Simulation summary

* monoclinic Sr4Te3Se [P2/c]: r2SCAN+rVV10 heat capacity per unit mass at constant volume and 298 K 0.240 J/(g K)
* HfTiO4 [P-1]: r2SCAN heat capacity per unit mass at constant volume and 298 K 0.381 J/(g K)
* Nd2HgO4 [C2/m]: r2SCAN heat capacity per unit mass at constant volume and 298 K 0.265 J/(g K)
* rhombohedral Mg3MoO6 [R3]: r2SCAN heat capacity per unit mass at constant volume and 298 K 0.692 J/(g K)
* rhombohedral SrNi2V2O8 [R-3]: r2SCAN+U heat capacity per unit mass at constant volume and 298 K 0.559 J/(g K)
* monoclinic gadolinium disilicate [P21/c]: r2SCAN heat capacity per unit mass at constant volume and 298 K 0.395 J/(g K)
* orthorhombic AuPClF3 [Pnma]: r2SCAN+rVV10 heat capacity per unit mass at constant volume and 298 K 0.371 J/(g K)
* orthorhombic Ba2Lu2O5 [Ima2]: r2SCAN heat capacity per unit mass at constant volume and 298 K 0.274 J/(g K)
* Cd4BeSe5 [I-4]: r2SCAN+rVV10 heat capacity per unit mass at constant volume and 298 K 0.273 J/(g K)
* tetragonal AgMgAsO4 [I-4]: r2SCAN heat capacity per unit mass at constant volume and 298 K 0.482 J/(g K)
* monoclinic InGa2CrS6 [C2/c]: r2SCAN heat capacity per unit mass at constant volume and 298 K 0.447 J/(g K)
* monoclinic Cu2Al2Se3S [C2]: r2SCAN heat capacity per unit mass at constant volume and 298 K 0.401 J/(g K)
* orthorhombic Sr2ZnAsP [Cmc21]: r2SCAN+rVV10 heat capacity per unit mass at constant volume and 298 K 0.342 J/(g K)